When BaCuGa2 [#63] is calculated with DFT-r2SCAN, the Debye characteristic temperature from elastic data is 244.8 K.
When a neutral tantalum-on-palladium antisite (TaPd) in Ta2Nb5Pd [#139] (32-atom cell) is calculated with mTASK, the near-Fermi-level density of states (DOS, window half-width ≈ 0.4 eV) is 0.956 states/eV per atom.
When a neutral vanadium-on-antimony antisite in SbVO4 [#109] (24-atom cell, from the pure elements) is calculated with DFT-r2SCAN, the formation enthalpy is -3.1 eV.
We ran BEEF-vdW on zinc-site tin (SnZn) in Mg3Y3AgCuZn [#143] (1 in 6) (remark: doubtful: it includes the strain energy of another functional's geometry) and found that its ΔE_sub is -0.9 eV.
When AgNCO [#11] is calculated with rev-vdW-DF2, the effective mass of electrons is 2.08 m₀.
When potassium-site yttrium (YK) (site 1 of 2) in K3Ta2PbO9 [#164] (1 in 6) is calculated with DFT-r2SCAN, the near-Fermi-level density of states (DOS, window half-width ≈ 0.4 eV) is 0.000 states/eV per atom.
We ran PET-OMAD-S (machine-learned potential) on a neutral N vacancy (site 2 of 3) in Ta3W2N5 [P-6m2] (40-atom cell, from the pure elements) and found that its formation enthalpy is 2.3 eV.
We ran PBEsol+DMFT on chromium-site lead (PbCr) (site 2 of 2) in Cr4GeSe8 [#166] (1 in 8) and found that its long-time d-shell moment in the paramagnet (maximum over sites) is 3.440 μ_B and its maximum equal-time d-shell moment is 3.642 μ_B.
When the (010) surface of Hf2ZrRhAu2Al3 [#38] (5.8 Å film) is calculated with DFT-HSE06, the calculated band-gap energy is 0.0 eV.
When a neutral tantalum monovacancy (VTa) (next to 3 C and 3 N) in TaNbCN [#156] (48-atom cell) is calculated with DFT-r2SCAN, the near-Fermi-level density of states (DOS, window half-width ≈ 0.4 eV) is 0.348 states/eV per atom.
When a neutral hydrogen interstitial defect (H_i) in Cr4SbSe8 [#166] (26-atom cell, from the pure elements) is calculated with DFT-r2SCAN, the formation enthalpy is -0.2 eV.
When a neutral tellurium monovacancy (VTe) in Y8CTe3S3 [#166] (30-atom cell) is calculated with DFT (LDA), the near-Fermi-level density of states (DOS, window half-width ≈ 0.4 eV) is 0.512 states/eV per atom.
We ran DFT-HSE06 on a (10-10) film of ScZr8 (about 7 Å thick ({11-20} on the underlying hexagonal axes), with Ti for the outermost Zr) and found that its net spin moment is 1.2 μ_B/atom.
We ran OFR2 on a neutral platinum monovacancy (VPt) in Pt2Pd3 [#139] (25-atom cell, Pd-rich) (remark: doubtful: it includes the strain energy of another functional's geometry) and found that its formation enthalpy is 1.3 eV.
When zinc-site aluminum (AlZn) in Sc2Rh4ZnSn [#166] (1 in 4) is calculated with DFT-HSE06, the near-Fermi-level density of states (DOS, window half-width ≈ 0.4 eV) is 0.289 states/eV per atom.
When SnPb5SeTe3S2 [#6] is calculated with r²SCAN-L (remark: doubtful: it includes the strain energy of another functional's geometry), the enthalpy of mixing ΔH_mix from the Pm end members SnPb5SeTe5 and SnPb5SeS5 is 37.35 meV atom⁻¹.
When the (101) surface of W4Pt5Cu [#123] (10.8 Å film) is calculated with optPBE-vdW, the near-Fermi-level density of states (DOS, window half-width ≈ 0.2 eV) is 0.749 states/eV per atom.
When the (100) surface of MoRu2Ni [#44] (4.1 Å film) is calculated with DFT-HSE06 (remark: doubtful: it includes the strain energy of another functional's geometry), the E_surf is 2.7 J/m^2.
When TaRhAl2 [#123] is calculated with DFT-r2SCAN, the lattice parameter a is 2.927 Å, the cell parameter along the c axis is 6.927 Å, the crystallographic density Dx is 9.450 g/cm³, the mean nearest-neighbour distance is 2.630 Å and the closest atom–atom distance is 2.554 Å.
When tantalum-site scandium (ScTa) in TaW2Mo [#123] (1 in 8) is calculated with DFT-r2SCAN, the ΔE_sub is 1.2 eV.
When a neutral Sb-on-As antisite (site 3 of 4) in GaAl5As4Sb2 [P3m1] (48-atom cell, from the pure elements) is calculated with DFT-PBEsol, the formation enthalpy is 0.7 eV.
When barium-site rubidium (RbBa) in K2BaBiH [#10] (1 in 6) is calculated with DFT-r2SCAN (remark: doubtful), the ΔE_sub is 1.2 eV.
We ran DFT-HSE06 on the (110) surface of Cs2Ga2As2O [#12] (3.8 Å film) and found that its calculated lowest direct bandgap is 2.036 eV.
We ran optB88-vdW on tin-site titanium (TiSn) (site 2 of 2) in NbMoSn2S8 [#25] (1 in 4) and found that its near-Fermi-level density of states (DOS, window half-width ≈ 0.4 eV) is 0.518 states/eV per atom.